DFT results

Compound  Space group  System  Method  Remark  Substitutional energy [eV]
W$_4$Ni$_3$  P1, #1  W-site Ti (TiW) (site 2 of 4), 1 in every 16 substituted  DFT (r2SCAN)  doubtful: the cells may differ in a second way, such as a distortion that only some of them made, so their differences needn't come from the stated change  -0.79
Fr2LaAgBr6  Fm-3m  Se substituting for Br, 1 in 18  r2SCAN+D3(BJ)-ATM  -  2.73
Fe$_2$AlGe  Fm$\bar{3}$m, #225  Fe-site Cr (CrFe), 1 in every 16 substituted  TM  doubtful: it includes the strain energy of another functional's geometry  0.58
SrAg$_8$Ga$_4$  P$\bar{1}$, #2  Ag-site Cu (CuAg) (10-fold site), 1 in every 16 substituted  DFT (r2SCAN)  -  0.12
TaNbW$_2$C$_3$  R3m, #160  C-site N (NC) (site 3 of 3), 1 in every 12 substituted  DFT (r2SCAN)  -  -0.75
Ti$_2$CoZn  P4/mmm, #123  Zn-site Ni (NiZn), 1 in every 8 substituted  DFT (r2SCAN)  doubtful: the cells may be in different spin or electronic states, so their differences needn't come from the stated change  -2.50
Ti2AgAl3  P3m1  Hf substituting for Ti (site 2 of 2), 1 in 8  DFT (r2SCAN)  -  0.24
LaBiTe  P4/nmm, #129  Te-site Se (SeTe), 1 in every 8 substituted  BLYP  doubtful: it includes the strain energy of another functional's geometry  -0.52
Ca$_2$Mg$_3$Ag  P6$_3$/mmc, #194  Ag-site Hg (HgAg), 1 in every 6 substituted  MACE-MPA-0 (machine-learned potential)  -  -0.36
TlOCl  -  I substituting for Cl in a sheet, 1 in 8  MACE-MPA-0 (machine-learned potential)  -  0.50
CaPdNi3B  P6/mmm  Ga substituting for B, 1 in 6  PET-OMat-S (machine-learned potential)  -  1.42
CaLa$_2$Ni$_4$Ga$_2$  C2/m, #12  Ni-site Mn (MnNi) (4-fold site), 1 in every 12 substituted  SOGGA  doubtful: it includes the strain energy of another functional's geometry  1.30